{"formula": "VPd3", "sg": "Pm-3m", "case": "(111) surface, 8.9 Å film", "xc": "MEAM (force field)", "surface energy [J m-2]": 1.84}
{"formula": "Al5PtCo2Ir2", "sg": "P-1", "case": "Si_{Al} center (next to 6 Al, 3 Co, 4 Ir and 1 Pt), 1 in every 15 substituted", "xc": "DFT-r2SCAN", "unit-cell edge length a [Å]": 4.017, "length of lattice vector b [Å]": 5.144, "cell length c [Å]": 6.957, "doped-site bond distance d_avg, averaged over the 14 nearest neighbours [Å]": 2.714, "ΔV_atom/V_atom [%]": -0.241}
{"formula": "RbO4Br", "sg": "Pnma", "case": "(100) surface, 4.7 Å film", "xc": "N12-SX", "calculated band gap E_g [eV]": 6.22}
{"formula": "GaFe6Si", "sg": "P4/mmm", "xc": "DFT-PBEsol", "mean density of states in a window of roughly ±0.4 eV centred on E_F [states/eV per atom]": 0.951, "spin polarisation in the vicinity of the Fermi level [%]": -3.52, "highest spin moment of any atom [μB]": 2.541}
{"formula": "Ga2AlCu4BS8", "sg": "C2", "xc": "DFT-HSE06", "calculated band gap E_g [eV]": 2.77}
{"formula": "Ca4Sb2N", "case": "(100)-oriented film, ~10 Å thick, indexed on the ordered crystal's axes", "xc": "DFT-PBEsol", "work function Φ [eV]": 3.95}
{"formula": "Y2SbTe", "sg": "P4/mmm", "case": "Bi_{Sb} center, 1 in every 8 substituted", "xc": "r²SCAN+SOC", "remark": "doubtful", "mean density of states in a window of roughly ±0.4 eV centred on E_F [states/eV per atom]": 0.362}
{"formula": "Ag2O3 (110)", "sg": "Fdd2", "case": "4.0 Å thick film", "xc": "DFT-r2SCAN", "mean nearest-neighbour (NN) spacing [Å]": 1.985, "film thickness t from the outermost nuclear positions [Å]": 3.390, "shortest interatomic contact [Å]": 1.950}
{"formula": "HfTi2NbN4", "sg": "Cmmm", "case": "Se substituting for N (next to 2 Hf, 2 Nb and 2 Ti), 1 in 16", "xc": "DFT-r2SCAN", "mean density of states in a window of roughly ±0.4 eV centred on E_F [states/eV per atom]": 0.355}
{"formula": "WMo3S4Te4", "sg": "Cm", "xc": "DFT (LDA)", "calculated widest gap in the density of states around E_F [eV]": 0.509, "calculated E_gap (HOMO-LUMO) [eV]": 0.509}
{"formula": "Rh3Mn2Sb (10-10)", "sg": "P-3m1", "case": "3.8 Å thick film", "xc": "DFT-HSE06", "remark": "doubtful: it includes the strain energy of another functional's geometry", "surface energy [J m-2]": 1.84}
{"formula": "SnGa4Pd3Ba2", "sg": "C222", "xc": "AM05", "mean density of states in a window of roughly ±0.4 eV centred on E_F [states/eV per atom]": 0.527}